Calculated properties

(11-20)-oriented Cd₂Zn₂S₃Te surface (#160), 4.0 Å film by GAM => ionization energy 5.9 eV
V-Au compound VAu (#11), (010) surface plane, 4.1 Å film by WC => work function 4.1 eV
Sb₂AsS₂ (#12), substitutional tantalum on the antimony site (5-fold site), 1 in 12 by r2SCAN+D3(BJ) => substitution energy -0.6 eV
magnesium zinc mercury selenide MgZnHg₄Se₆ (#8) by HSE06 => hole mass (harmonic mean over directions) 0.176 m_e, energy of mixing from MgHg2Se3 and ZnHg2Se3 in the Imm2 structure 0.487 meV/atom